Simulation summary

Y8As4Se3 in C2/m by r2SCAN+rVV10 => mean atoms-in-molecules (AIM) basin volume for Y 18.6 Å³, mean atoms-in-molecules (AIM) basin volume for As 33.5 Å³, mean atoms-in-molecules (AIM) basin volume for Se 31.9 Å³
orthorhombic Al$_2$GaHf$_3$Ir$_2$Ni in #38 by r2SCAN => mean atoms-in-molecules (AIM) basin volume for Hf 13.2 Å³, mean atoms-in-molecules (AIM) basin volume for Ni 21.3 Å³, mean atoms-in-molecules (AIM) basin volume for Ir 26.5 Å³, mean atoms-in-molecules (AIM) basin volume for Ga 15.8 Å³, mean atoms-in-molecules (AIM) basin volume for Al 8.8 Å³
tetragonal LaMg$_2$Sr in #123 by r2SCAN => mean atoms-in-molecules (AIM) basin volume for Sr 25.3 Å³, mean atoms-in-molecules (AIM) basin volume for La 34.5 Å³, mean atoms-in-molecules (AIM) basin volume for Mg 38.7 Å³
trigonal Ag$_2$Pt in #164 by r2SCAN => mean atoms-in-molecules (AIM) basin volume for Pt 17.6 Å³, mean atoms-in-molecules (AIM) basin volume for Ag 15.7 Å³